Crystal	Symmetry	System	Functional	Remark	Result
argutite (GeO2)	-	interstitial Ru atom	DD-RSH-CAM	a lower state may be missing; this method missed its lab check on levels	0–0 transition energy for electron capture starting from charge state +3 2.63 eV; reorganisation energy λ for electron capture by a centre of charge +3 0.93 eV; mean phonon energy of the q → q − 1 electron-capture transition with q = +3 81 meV; Huang–Rhys factor (lower bound) for electron capture in the +3 charge state 11.6; configuration-coordinate crossing-point barrier for electron capture by the +3 charge state 0.77 eV; PL peak position for radiative electron capture by the +3 charge state 1.70 eV
sinoite (Si2ON2)	-	Gd dopant on a Si site	DD-RSH-CAM	this method missed its lab check on levels	0–0 transition energy for electron capture starting from charge state 0 5.93 eV; reorganisation energy λ for electron capture by a centre of charge 0 1.49 eV; mean phonon energy of the q → q − 1 electron-capture transition with q = 0 82 meV; configuration-coordinate crossing-point barrier for electron capture by the 0 charge state 3.31 eV; PL peak position for radiative electron capture by the 0 charge state 4.44 eV; PL band width W(300 K) for electron capture by the 0 state 0.86 eV
h-BN	P63/mmc	Pd on B's site	r²SCAN+rVV10 with HSE06 band edges	-	zero-phonon line energy E_ZPL for capture of a hole by the defect with charge -1 3.01 eV; lattice relaxation energy for hole capture by the -1 charge state 0.46 eV; average phonon energy for hole capture in charge state -1 100 meV; lower limit of the Huang-Rhys parameter for hole capture at q = -1 4.6; classical nonradiative hole-trapping barrier (defect charge -1 before capture) 3.53 eV; PL band width W(300 K) for hole capture by the -1 state 0.52 eV
2H-WSe2	P6_3/mmc, #194	As dopant on a W site	DD-RSH-CAM	this method missed its lab check on levels	0–0 transition energy for electron capture starting from charge state 0 0.94 eV; reorganisation energy λ for electron capture by a centre of charge 0 0.03 eV; PL peak position for radiative electron capture by the 0 charge state 0.91 eV; PL band width W(300 K) for electron capture by the 0 state 0.09 eV
ZnInGaO4	R3m, #160	Fe dopant on a Ga site	r²SCAN with HSE06 band edges	this method missed its lab check on levels	0–0 transition energy for electron capture starting from charge state +1 1.67 eV; reorganisation energy λ for electron capture by a centre of charge +1 0.88 eV; mean phonon energy of the q → q − 1 electron-capture transition with q = +1 79 meV; Huang–Rhys factor (lower bound) for electron capture in the +1 charge state 11.2; configuration-coordinate crossing-point barrier for electron capture by the +1 charge state 0.18 eV; PL band width W(300 K) for electron capture by the +1 state 0.65 eV
3C-SiC	F-43m	interstitial Ti	DFT-HSE06	a lower state may be missing; this method missed its lab check on levels	zero-phonon line energy E_ZPL for capture of a hole by the defect with charge +2 1.20 eV; lattice relaxation energy for hole capture by the +2 charge state 0.24 eV; average phonon energy for hole capture in charge state +2 94 meV; lower limit of the Huang-Rhys parameter for hole capture at q = +2 2.5; classical nonradiative hole-trapping barrier (defect charge +2 before capture) 0.97 eV; E_em (radiative h⁺ capture, initial charge +2) 0.96 eV
anatase TiO2	I41/amd	interstitial Co	DFT-HSE06	a lower state may be missing; this method missed its lab check on levels	zero-phonon line energy E_ZPL for capture of a hole by the defect with charge +2 2.03 eV; lattice relaxation energy for hole capture by the +2 charge state 1.40 eV; average phonon energy for hole capture in charge state +2 63 meV; lower limit of the Huang-Rhys parameter for hole capture at q = +2 22.1; classical nonradiative hole-trapping barrier (defect charge +2 before capture) 0.07 eV
zinc-blende GaP	-	interstitial W atom	DD-RSH-CAM	a lower state may be missing; this method missed its lab check on levels	0–0 transition energy for electron capture starting from charge state +1 1.17 eV; reorganisation energy λ for electron capture by a centre of charge +1 0.17 eV; mean phonon energy of the q → q − 1 electron-capture transition with q = +1 28 meV; Huang–Rhys factor (lower bound) for electron capture in the +1 charge state 6.0; configuration-coordinate crossing-point barrier for electron capture by the +1 charge state 1.46 eV; PL peak position for radiative electron capture by the +1 charge state 1.00 eV